Calculated properties

uncovered (111) face of iridium, O atom (in C5H7O2; bonded to C, and to Ir of the surface; O-C 1.26 Å, O-surface Ir 2.16 Å) of the adsorbed product of the step Cu(acac)2 → Cu(acac)* + acac*, 0.98 nm⁻² coverage / r2SCAN ΔSCF on r2SCAN+rVV10 geometries (remark: its lab check passed, but had no case like this; the product may have lower forms) / O 1s BE (vs. E_F, one-point calibration to experiment): 531.03 eV
bare monoclinic ZrO2(-111), O atom (in C3H5O2; bonded to C, and to Zr of the surface; one of 2 alike) of reacted EtCOOH (split into C3H5O2 (on Zr) and H (on O)), coverage 0.75 per nm² / PBEsol ΔSCF on r2SCAN+rVV10 geometries (remark: not checked against measurements; other products may be lower) / O 1s core-level shift vs. gas-phase propionic acid (O bonded to C): -1.15 eV
B atom occupying an Ta site in amorphous Ni50Ta50, avg. over sites / r²SCAN (remark: not checked against measurements; a learned potential made the glass; some hops differ from the host atom's; only 1 site gave a value; sites were chosen for an easy hop of the host's atom) / vacancy binding energy, E_b, with a neighbouring Ta vacancy (positive if attractive): -0.27 eV
pristine GaN(10-10), ordered monolayer of the carboxylic acid C7H6O2 (R-COOH → RCOO* + H*, R = phenyl, H* on a surface anion), 2-molecule cell, 2.43 molecules/nm² / rev-vdW-DF2 (remark: this kind of calculation missed its lab check; such changes were mostly too negative) / Φ_coated − Φ_uncoated (step in E_vac at zero band bending): -1.33 eV
tetragonal HfO2 in P42/nmc with La at 3.12% and Y at 3.12% of the cation sites and O vacancies at 1.56% of the O sites for charge neutrality, zero pressure, one Hf30LaYO63 SQS / LDA (remark: the same calculation in r2SCAN+rVV10 missed its lab check; the tetragonal cell is distorted, and is tetragonal only on average) / average low-frequency dielectric constant at constant strain: 27.9 / ε_min^S (static, smallest principal value): 21.9 / intermediate principal low-frequency dielectric constant at constant strain, ionic plus electronic: 29.7 / largest eigenvalue of the static dielectric tensor at fixed strain: 32.2
elementary step MoF6* + Al* ⟶ MoF5* + AlF* on Al-precovered Mo(321) at 5.4 Al per nm², 1.11 nm² of surface per periodic cell / RPBE//rev-vdW-DF2 (remark: the clean surface's value is doubtful; further bonds break past the saddle) / change in transition-state energy from the clean surface, with both energies relative to the gas: 1.19 eV
amorphous InGaZnO_x (In/Ga/Zn molar ratio 4/2/3), O atom (neighbours In at 2.08 Å (which has 5 O), Zn at 2.17 Å (4 O), In at 2.17 Å (5 O), In at 2.23 Å (6 O); 2.51 Å from the defect) at an O vacancy (charge 0; the missing O was bonded to 1 In, 1 Ga and 2 Zn; nearest metals Ga at 1.5 Å, Zn at 1.7 Å, Zn at 2.1 Å, In at 2.4 Å and Zn at 3.4 Å) / HSE06 on r2SCAN geometries (remark: such values missed their lab check; a learned potential made the glass; the sign means little, as η is near 1) / ¹⁷O quadrupole coupling constant (C_Q): -2.33 MHz / EFG asymmetry parameter η: 0.96
gas-phase abstraction Rh(EtCp)(cod) + OH → Rh(cyclo[C(CH2CH2)CHCHCHCH])(cod) + H2O, cod: 1,5-cyclooctadiene / ωB97X-D3(BJ) / reacting C-H bond length in reactant 1: 1.10 angstrom / Mayer bond order (MBO) of the reactive C–H bond in the first reactant: 0.97 / q(Rh) (Hirshfeld, reactant 1): 0.35 e / Hirshfeld charge of the reaction-site C atom in the first reactant: -0.12 e
amorphous InGaZnO_x (In/Ga/Zn molar ratio 1/1/4), O atom (neighbours Zn at 2.00 Å (which has 4 O), Zn at 2.00 Å (5 O), In at 2.08 Å (5 O), Ga at 2.15 Å (5 O)), undefected host, quenched structure no. 6, broadening width 1 eV, energies corrected to reproduce the experimental peak in ZnO / r2SCAN with half a core hole (remark: such values missed their lab check; a learned potential made the glass) / E_onset (O K-edge, σ = 0.25 Mb): 531.54 eV / center of gravity of the O K-edge absorption from 528 to 548 eV: 538.83 eV / O K-edge NEXAFS peak position (1st of 3): 535.1 eV / E_peak (O K-edge XAS, 2nd of 3 peaks): 539.9 eV / O K-edge XAS peak energy E_peak (3rd of 3): 545.9 eV
O_i near the Al2O3/GaN(0001) interface, 0.0 Å into the GaN from interface 2, the N face, (000-1), of GaN against Al2O3, bonded to 3 Ga at charge +2, bonded to 3 Al at charge -2 / r²SCAN (remark: one site in one model; shallow levels aren't counted; includes a wider rearrangement of the stack; the defect moves or rebonds away from this site; its depth differs with its charge) / lowest-energy charge state with the Fermi level at the GaN valence band edge: 2 e / q(E_F = E_CBM), GaN: -2 e
bare p(2x2) Si(100) slab with buckled Si–Si dimers, band of the Si-Cl stretch of Cl bonded to Si (one mode per cell) at the reacting site after the step MoO2Cl2 → MoO2Cl* + Cl*, cell covering 1.2 square nanometres / rev-vdW-DF2 (remark: not checked against measurements; the product may have lower forms) / absolute IR intensity A per cell (E-field perpendicular to the surface): 11 km/mol
oxygen-vacancy–nitrogen complex near the interface of a-Al2O3-capped β-Ga2O3(-201), 0.7 Å from interface 2 on the amorphous Al2O3 side / HSE06 (remark: one site in one model; not checked against measurements) / energy required to remove the N atom to a free neutral atom at fixed defect charge +1: 3.50 eV / energy required to remove the N atom to a free neutral atom at fixed defect charge 0: 5.13 eV / binding energy (positive if bound) relative to a free N atom (Fermi level at the CBM of β-Ga2O3): 7.01 eV